Simulation summary

| Formula | Method | Remark | Static dielectric constant |
|---|---|---|---|
| Si$_{0.65}$Al$_{0.35}$O$_{0.765}$N$_{0.706}$ glass | r2SCAN | a learned potential made the glass | 7.48 |
| 6.4Bi$_2$O$_3$-93.6TeO$_2$ glass (mol%) | r2SCAN | a learned potential made the glass | 23.3 |
| Ge$_{48}$Se$_{39}$Te$_{13}$ glass | r2SCAN | a learned potential made the glass | 21.1 |
| 36.4B$_2$O$_3$-25.4K$_2$O-30.5SiO$_2$-7.6Al$_2$O$_3$ glass (mol%) | r2SCAN | a learned potential made the glass | 5.64 |
| Hf$_{0.78}$Y$_{0.22}$O$_{1.087}$N$_{0.535}$ glass | r2SCAN | a learned potential made the glass | 22.0 |
| Ge$_{21}$Sb$_{10}$Te$_{36}$Se$_{33}$ glass | r2SCAN | a learned potential made the glass | 21.8 |
| amorphous Hf45Y28Al27 oxide | r2SCAN | a learned potential made the glass | 16.3 |
| 44.9Al$_2$O$_3$-34.8ZrO$_2$-20.3MgO glass (mol%) | r2SCAN | a learned potential made the glass | 11.1 |
| 66ZnO-25HfO$_2$-9WO$_3$ glass (mol%) | r2SCAN | a learned potential made the glass | 15.4 |
| a-Hf0.8Zr0.2OxNy (N/(N+O) = 0.41) | r2SCAN | a learned potential made the glass | 25.0 |
| 48.9SnO$_2$-24.5ZnO-20.2ZrO$_2$-6.4In$_2$O$_3$ glass (mol%) | r2SCAN | a learned potential made the glass | 16.4 |
| 45SnO$_2$-40ZnO-15WO$_3$ glass (mol%) | r2SCAN | a learned potential made the glass | 15.8 |